Calculated properties

With r2SCAN+rVV10 on r2SCAN geometries, we obtain for mode I cleavage on (110) in zinc monoselenide [F-43m] (cut between atomic planes 2.00 Å apart, with Zn and Se outermost on both sides) (remark: not checked against measurements) a Griffith work of fracture after relaxation in a 1×1 in-plane cell (both fracture surfaces together) of 1.10 J/m2, a rigid W_sep (both faces together, unrelaxed) of 1.851 J/m2 and a maximum traction under rigid separation (estimated at the r2SCAN peak-traction opening) of 11.9 GPa.

Calculations on a full inhibitor layer of aniline (bound by aniline → C6H6N* + ½ H2) on clean Mo(110) surface (1.54 nm² cell, 2.6 molecules per nm²) with r2SCAN+rVV10 yield a maximum gap diameter in the layer after loss of its most weakly bound molecule of 4.7 angstrom, a van der Waals surface coverage of 0.93, a widest opening diameter of 1.1 angstrom and a mean h_top of the molecules, measured from the surface of 2.8 angstrom.

Calculations on gaseous CHBr (name: bromomethylene) with r2SCAN-D4//ωB97X-D3(BJ) (remark: a ground state's spin is unsure) yield an electronic energy difference (triplet minus singlet) of 0.00 eV.

With r²SCAN, we obtain for Cu substituting for Al at the coincidence interface of Al3Sc(111) with N-terminated TiN(111) (most stable site, one solute atom per 0.87 nm², matched at 1:4 surface cells, rotated by 0°, TiN strained by -3.4% and -3.4%) (remark: an idealized interface, with no sites tried inside the TiN) a solute-to-nearest-Sc distance for the Cu solute of 2.79 angstrom, a solute-to-nearest-Al distance for the Cu solute of 2.80 angstrom, a solute-to-nearest-N distance for the Cu solute of 3.81 angstrom, a QTAIM charge of the Cu solute of -1.04 e and a Voronoi atomic volume of segregated Cu of 16.7 Å3.

Calculations on an O atom (bonded to 1 In, 1 Ga and 2 Zn; 2.93 Å from the defect) at an O vacancy holding one H (charge +1; as H on metal; the missing O was bonded to 1 In and 2 Zn; nearest metals Zn at 1.8 Å, In at 2.0 Å, Zn at 3.0 Å, Zn at 3.1 Å and Ga at 3.1 Å) in amorphous indium gallium zinc oxide with an atomic ratio of In:Ga:Zn = 1:1:4 with LAK on r2SCAN geometries (remark: such values missed their lab check; a learned potential made the glass; the sign means little, as η is near 1) yield an oxygen-17 quadrupolar coupling C_Q of -3.06 MHz.

With r2SCAN-D4/SMD//B3LYP-D4 with no outer waters and a literature proton hydration energy, we obtain for the acid dissociation equilibrium [Ru(NH3)2(H2O)4]³⁺ ⇌ [Ru(NH3)2(OH)(H2O)3]²⁺ + H⁺ in water (remark: the same calculation in ωB97M-V/SMD missed its lab check; the method's mean absolute error on like measurements is 4.0 log units) an acid ionization constant (pK_a) at 25 °C of -5.7.

Calculations on the gas-phase dissociative electron attachment e⁻ + MoCl4(PMe3) → MoCl3(PMe3) + Cl⁻ with PBE0-D3(BJ)//ωB97X-D3(BJ) (remark: not checked against measurements; a ground state's spin is unsure) yield a thermodynamic threshold energy at 0 K of -0.13 eV.

With PBE0-D3(BJ)//ωB97X-D3(BJ), we obtain for the gas-phase dissociative ionization e⁻ + Al(OEt)3 → Al(OEt)2 + OEt⁺ (rearranged) + 2 e⁻ (remark: not checked against measurements) a thermodynamic threshold energy at 0 K of 10.99 eV.